Computed values

reaction Ru(C6H6)* → Ru(cyclo[CCHCHCHCHCH])* + H* on Ru(10-11)
functional: optB88-vdW//rev-vdW-DF2
remark: this method puts whole depositions too far uphill
reaction energy relative to isolated adsorbed species, without coadsorbate interactions: -0.31 eV

NHN(ads) → N$_{2}$(ads) + H(ads) on the Mo(110) surface
functional: RPBE//rev-vdW-DF2
remark: not checked against measurements
reaction energy relative to isolated adsorbed species, without coadsorbate interactions: -0.35 eV